crystal & space group & method & reflectance dip wavelength [nm] & reflectivity at the dip [%] \\
\hline
YbNi2Zn3 & P6/mmm & r2SCAN & 520 & 50 \\
magnesium silicide MgSi & P$\bar{1}$, #2 & r2SCAN & 740 & 48 \\
VMoRu$_{2}$ intermetallic & P4/mmm, #123 & r2SCAN & 520 & 63 \\
ScNbRu$_{2}$ intermetallic & P4/mmm, #123 & r2SCAN & 410 & 51 \\
Mg2Ir2In & P4/mbm & r2SCAN & 410 & 43 \\
Ba$_{2}$CuZn$_{2}$ intermetallic & C2/m, #12 & r2SCAN & 400 & 43 \\
Ca2Zn4InAl3 & P-4m2 & r2SCAN & 730 & 47 \\
Cu3GeSe2S2 & Fmm2 & r2SCAN & 480 & 20 \\
NiNTe & P2$_{1}$/c, #14 & r²SCAN+rVV10 & 560 & 32 \\
Ba$_{2}$MgIn$_{6}$ intermetallic & P$\bar{3}$m1, #164 & r2SCAN & 420 & 59 \\
Zr$_{2}$ZnIn intermetallic & P4/mmm, #123 & r2SCAN & 610 & 45 \\
Sr4Mg3Ga & P4/mmm & r2SCAN & 660 & 55 \\